First-principles data

Task: estimate the PBEsol result for the potassium palladium platinum sulfide K4PdPtS4 [No. 8] (remark: doubtful).
Answer: effective mass of electrons 0.85 m_0

Q: What does mBEEF give for Li2SrSe2 [P-3m1]?
A: The effective mass of electrons is 0.65 m_0.

Q: What does PBEsol give for the yttrium scandium aluminum nitride Y2ScAlN4 [No. 47]?
A: The effective mass of electrons is 0.19 m_0.

Task: estimate the LDA result for ordered In1.5Al0.5O3 [No. 148].
Answer: effective mass of electrons 0.22 m_0

Task: estimate the r2SCAN+D4 result for the sodium silver chloride NaAg4Cl5 [No. 139].
Answer: effective mass of electrons 0.31 m_0

Task: estimate the PBEsol result for GaAlB2As4 [No. 38] (remark: doubtful).
Answer: effective mass of electrons 0.27 m_0

Task: estimate the PBEsol+D3(BJ) result for the potassium lithium fluoride K2LiF3 [No. 15].
Answer: effective mass of electrons 0.59 m_0

Task: estimate the r2SCAN+SOC result for the lutetium lithium fluoride LuLi5F8 [No. 119].
Answer: effective mass of electrons 0.73 m_0

Q: What does mTASK give for the scandium indium aluminum nitride Sc2InAlN4 [No. 10]?
A: The effective mass of electrons is 0.52 m_0.

Q: What does HSE06 give for Cu2ZnGeSe4 [I-4]?
A: The effective mass of electrons is 0.12 m_0.

Q: What does AK13 give for RbK4AgO2Te [No. 123] (remark: doubtful)?
A: The effective mass of electrons is 2.90 m_0.

Q: What does LAK give for the lead aluminum tin oxide PbAl2SnO6 [No. 38]?
A: The effective mass of electrons is 0.62 m_0.

Q: What does mBEEF give for the magnesium arsenide MgAs2 [No. 98]?
A: The effective mass of electrons is 0.19 m_0.

Q: What does LDA give for Ga2Al4P3Sb3 [P-4m2]?
A: The effective mass of electrons is 0.14 m_0.

Task: estimate the r2SCAN result for SrSnSSe [No. 25].
Answer: effective mass of electrons 0.31 m_0

Task: estimate the r2SCAN+D3(BJ) result for the hafnium titanium tin carbide HfTiSn2C4 [No. 156].
Answer: effective mass of electrons 0.54 m_0